Calculated properties

Formula; Space group; System; Method; Result
Ag3Au5Al6 intermetallic; Amm2, no. 38; -; GGA-PBEsol; "density of states within about 0.4 eV of the Fermi level 0.209 states/eV per atom; energy of mixing from Au4Al3 and Ag4Al3 in the I4/mmm structure -18.31 meV/atom"
yttrium tin telluride (Y5SnTe4); I4/m, no. 87; -; r²SCAN; density of states within about 0.4 eV of the Fermi level 0.464 states/eV per atom
Sr3La3ScSe8; R-3m; -; OFR2; density of states within about 0.4 eV of the Fermi level 0.400 states/eV per atom
ThCr2Si2-type LaCo2Si2; I4/mmm; Ni substituting for Co, 1 in 10; GGA-PBEsol; "density of states within about 0.4 eV of the Fermi level 0.823 states/eV per atom; spin polarisation near the Fermi level 1.34 %; net spin moment of the cell 0.448 μB; largest spin moment on one atom 0.072 μB"